According to LDA, a substitutional Sb dopant (SbSi) (site 2 of 2) in Si-XII (site fraction 1/32) (remark: doubtful: it includes the strain energy of another functional's geometry) has a substitution energy of 0.9 eV.
According to RPBE, the (11-20) surface of Ga2NP (P3m1) (7.1 Å film) has an ionization energy of 5.3 eV.
At the PBEsol level, the (001) surface of Co3Ni2 (C2/m) (11.6 Å film) shows a net moment of 1.3 μB/atom.
At the LDA level, Hg substituting for Ga (HgGa) (site 1 of 3) in In₂Ga₅P₇ (Imm2, No. 44) (x_Hg = 10%) (remark: doubtful) shows a net spin moment of the cell of 0.032 μB and a largest spin moment on one atom of 0.005 μB.